{"formula": "Nb8Pd", "case": "(001)-oriented slab, ≈14-Å-thick layer, film plane {110} in the underlying cubic frame, outermost Nb exchanged for Ta", "xc": "r2SCAN", "WF [eV]": 4.87}
{"formula": "MnPd11", "sg": "Immm, orthorhombic", "case": "Cu substituting for Pd (Cu_Pd) (site 2 of 5), 1 of 33 replaced", "xc": "r2SCAN", "remark": "not the ground state", "cell parameter a [angstrom]": 3.901, "b [angstrom]": 7.808, "c-axis length [angstrom]": 11.69, "mean dopant–neighbour distance over the 12 closest atoms [angstrom]": 2.723, "relative change in volume per atom [%]": -0.612}
{"formula": "SrNi2Ga2", "sg": "I4/mmm, tetragonal", "xc": "HSE06", "calculated bandgap energy [eV]": 0.00}
{"formula": "V2Pd3", "sg": "Cmcm, orthorhombic", "xc": "SevenNet-l3i5 (machine-learned potential)", "cell volume per atom [Å³/atom]": 14.6}